RPBE gives an As dangling bond backed by two Ga and one As, near the Al2O3/As-terminated GaAs(001) interface (1.6 Å into the GaAs from interface 2, the lower As-terminated (001) face of GaAs against Al2O3, total charge 0, reaction: As-H + H′2 → As-H′ + HH′) (remark: one path at one site in one model; an end point may not be fully relaxed; not checked against measurements) an energy of the reaction's starting structure, taking the isolated uncharged passivated site plus H2 in vacuum as zero of 0.60 eV.
HISS predicts that a near-interface Si dangling bond backed by three C, SiO2 on 4H-SiC(11-20) (0.8 Å into the 4H-SiC from interface 1, total charge 0, reaction: Si-H + H′2 → Si-H′ + HH′) (remark: one path at one site in one model; an end point may not be fully relaxed; the same calculation in HSE06 missed its lab check) has an energy of the reaction's starting structure, taking the isolated uncharged passivated site plus H2 in vacuum as zero of 0.07 eV and an ETS − [E(neutral passivated site) + E(H2, gas)] of 2.85 eV.
HISS gives an N DB (backed by 2 Si) near the Si(110)/nitrided SiO2 interface (0.3 Å into the amorphous SiO2 from interface 2, total charge 0, reaction: N-H + H′2 → N-H′ + HH′) (remark: one path at one site in one model; the same calculation in HSE06 missed its lab check) an energy of the reaction's starting structure, taking the isolated uncharged passivated site plus H2 in vacuum as zero of 0.31 eV, an ETS − [E(neutral passivated site) + E(H2, gas)] of 3.69 eV and an E_final − [E(isolated neutral passivated site) + E(H2, gas)] of 0.30 eV.
r2SCAN+rVV10 gives an N dangling bond (backed by two Si) near the interface of Si3N4 on Si(001) (3.0 Å into the amorphous Si3N4 from interface 1, total charge 0, reaction: N-H + H′2 → N-H′ + HH′) (remark: one path at one site in one model; not checked against measurements) an energy of the reaction's starting structure, taking the isolated uncharged passivated site plus H2 in vacuum as zero of 0.22 eV and an ETS − [E(neutral passivated site) + E(H2, gas)] of 2.22 eV.
r2SCAN+rVV10 predicts that a Ga dangling bond back-bonded to three N atoms near the interface of SiO2 on the polar faces of GaN (0.7 Å into the GaN from interface 1, the Ga face, (0001), of GaN against SiO2, total charge 0, reaction: among the atoms of Ga-H + H′2, a step that breaks Ga-O, Ga-H and H-H and forms Ga-H and H-H) (remark: one path at one site in one model; not checked against measurements) has an energy of the reaction's starting structure, taking the isolated uncharged passivated site plus H2 in vacuum as zero of -0.14 eV.